First-principles data

TASK predicts that C_O accompanied by added H near the interface of an a-SiO$_{2}$ layer on a-InGaZnO$_{4}$ (model #2) (in the amorphous InGaZnO$_{4}$, 1.9 Å away from interface 1) (remark: one site in one model; shallow levels aren't counted; the passivant doesn't stay bonded at the defect; includes a wider rearrangement of the stack; its depth differs with its charge) has an equilibrium trap charge state with E$_{F}$ at E$_{v}$ of a-InGaZnO$_{4}$ of 7 e and a charge state of lowest formation energy at the conduction band minimum of amorphous InGaZnO$_{4}$ of -1 e.